Calculated properties

Within WC, Ta2ZrC3 (P-3m1, #164) is found to have a density of states within about 0.4 eV of the Fermi level of 0.292 states/eV per atom. Within PBEsol, Al incorporated on the Ga sublattice in A15 GaNb3 (Pm-3n, #223) (12.5% Al substitution) is found to have a density of states within about 0.4 eV of the Fermi level of 1.242 states/eV per atom. ordered SnS1.25Te0.75 (Cm, #8) was studied in PBEsol, where its density of states within about 0.4 eV of the Fermi level equals 0.268 states/eV per atom. ordered Ta0.5Nb0.5WSe3S (Pm, #6) was studied in r2SCAN+D3(BJ), where its density of states within about 0.4 eV of the Fermi level equals 0.321 states/eV per atom and its energy of mixing from TaNbW2Se8 and TaNbW2S8 in the Pmm2 structure equals 1.297 meV/atom. Si incorporated on the Bi sublattice in BiInIr (F-43m, #216) (1 out of 8) was studied in LDA, where its density of states within about 0.4 eV of the Fermi level equals 0.480 states/eV per atom. Within PBE, Hg substituting for In in PdIn (P4/mmm) (under +1% of biaxial strain in the (001) plane, 6.25% Hg) (remark: doubtful) is found to have a density of states within about 0.4 eV of the Fermi level of 0.395 states/eV per atom. Within PW91, neutral Ti on the Zr site in ordered Ti0.5Zr0.5N (R-3m, #166) (28-atom supercell) is found to have a density of states within about 0.4 eV of the Fermi level of 0.423 states/eV per atom. Cd incorporated on the Ag sublattice in Ag2Pt3 (C2/m, #12) (8.33% Cd substitution) was studied in r2SCAN, where its density of states within about 0.4 eV of the Fermi level equals 0.769 states/eV per atom. Within PBE+D3(BJ), Ta substituting for Nb (3-fold site) in Nb2O3Se (P3m1) (under -3% of biaxial strain in the (0001) plane (on the ordered crystal's own axes), 25% Ta) (remark: doubtful) is found to have a density of states within about 0.4 eV of the Fermi level of 0.768 states/eV per atom. AlB2-type YB2 was studied in rev-vdW-DF2, where its density of states within about 0.4 eV of the Fermi level equals 0.334 states/eV per atom. P incorporated on the B sublattice in orthorhombic CrB (1 out of 12) was studied in PBEsol, where its density of states within about 0.4 eV of the Fermi level equals 0.687 states/eV per atom. HfSi5C4Ge2 (Pmm2) was studied in LDA, where its density of states within about 0.4 eV of the Fermi level equals 0.188 states/eV per atom. delta′-NbN (P63/mmc, #194) was studied in AM05, where its density of states within about 0.4 eV of the Fermi level equals 0.217 states/eV per atom. Within LDA, MoTe2 (P21/m, #11) is found to have a density of states within about 0.4 eV of the Fermi level of 0.367 states/eV per atom. Zn incorporated on the As sublattice in Cu4KAs2 (R-3m, #166) (1 out of 8) was studied in PBE, where its density of states within about 0.4 eV of the Fermi level equals 0.247 states/eV per atom. Neutral interstitial B in RuPd3 (P63/mmc, #194) (24-atom supercell) was studied in revTPSS, where its density of states within about 0.4 eV of the Fermi level equals 1.263 states/eV per atom, its spin polarisation near the Fermi level equals -2.50 %, its net spin moment of the cell equals 9.685 μB and its largest spin moment on one atom equals 1.212 μB. Within r2SCAN, a neutral vacancy on the Zr sublattice in IrZr2 (I4/mcm, #140) (24-atom supercell) is found to have a density of states within about 0.4 eV of the Fermi level of 0.974 states/eV per atom. SnSi3 (R-3m) was studied in LDA, where its density of states within about 0.4 eV of the Fermi level equals 0.102 states/eV per atom. B27-TiB was studied in PBEsol, where its density of states within about 0.4 eV of the Fermi level equals 0.531 states/eV per atom. Mn incorporated on the W sublattice in WThB4 (Cmmm, #65) (1 out of 4) was studied in r2SCAN, where its density of states within about 0.4 eV of the Fermi level equals 0.261 states/eV per atom, its spin polarisation near the Fermi level equals 23.98 %, its net spin moment of the cell equals 3.149 μB and its largest spin moment on one atom equals 3.146 μB. Within PBEsol, Sc substituting for Mo in TiMoCoAl5 (P4/mmm) (1 in 4) is found to have a density of states within about 0.4 eV of the Fermi level of 0.656 states/eV per atom, a spin polarisation near the Fermi level of 5.40 %, a net spin moment of the cell of 1.347 μB and a largest spin moment on one atom of 0.922 μB. Within RPBE, HfW2TiO8 (Cmmm) is found to have a density of states within about 0.4 eV of the Fermi level of 0.394 states/eV per atom. Sn incorporated on the Si sublattice in PdSi (P213, #198) (1 out of 16) was studied in optB88-vdW, where its density of states within about 0.4 eV of the Fermi level equals 0.362 states/eV per atom. Within optB88-vdW, TaScB4 (Pmmm, #47) is found to have a density of states within about 0.4 eV of the Fermi level of 0.115 states/eV per atom. Co2Ta (Fd-3m, #227) was studied in PBEsol, where its density of states within about 0.4 eV of the Fermi level equals 1.391 states/eV per atom, its spin polarisation near the Fermi level equals -10.39 % and its largest spin moment on one atom equals 0.301 μB. Within PBE, TaZrSi2 (R-3m, #166) is found to have a density of states within about 0.4 eV of the Fermi level of 0.512 states/eV per atom. Within PBE, neutral interstitial Ta in TaC (P3m1, #156) (30-atom supercell) is found to have a density of states within about 0.4 eV of the Fermi level of 0.382 states/eV per atom. Within PBEsol, S incorporated on the C sublattice in Zr3CN (R3c, #161) (1 out of 6) is found to have a density of states within about 0.4 eV of the Fermi level of 0.572 states/eV per atom. Within PBE+D3(BJ), B incorporated on the Ge sublattice (next to 1 Ge and 3 Sn) in ordered Sn0.25Ge0.75 (R3m, #160) (1 out of 21) is found to have a density of states within about 0.4 eV of the Fermi level of 0.124 states/eV per atom. Ta on a lattice site in fcc Sc (1 out of 27) was studied in PBE, where its density of states within about 0.4 eV of the Fermi level equals 1.778 states/eV per atom. TaHfSi (Pnma, #62) was studied in PBEsol, where its density of states within about 0.4 eV of the Fermi level equals 0.500 states/eV per atom. Within PBE, Zr10SiAsSb6 (P-31m) is found to have a density of states within about 0.4 eV of the Fermi level of 0.487 states/eV per atom.